First-principles data

the first transition state in the aqueous cleavage of the Si-C bond of SiF3-CH2CH2SiH3 (a cluster model of SiC or SiCO) by HF2⁻, 3 further explicit waters, etchant at 1 mol/L, associative path; at this point: Si-F forms / ωB97M-V/SMD//B3LYP-D4 / Wiberg bond index of the Si–C bond to the leaving group 0.80 / IAO charge on the central Si atom 1.97 e / partial charge on the leaving carbon from intrinsic atomic orbital analysis -0.74 e / bond order (Wiberg) of the nascent Si–F bond 0.18
first transition state in the aqueous cleavage of the Si-C bond of SiF3-CH2SiH3 (a cluster model of SiC or SiCO) by F⁻ with NH4⁺, 3 further explicit waters, etchant at 1 mol/L, its parts already together, associative path; at this point: Si-F forms and Si-O forms / ωB97M-V/SMD//B3LYP-D4 / Wiberg bond index of the Si–C bond to the leaving group 0.77 / IAO charge on the central Si atom 1.93 e / partial charge on the leaving carbon from intrinsic atomic orbital analysis -1.14 e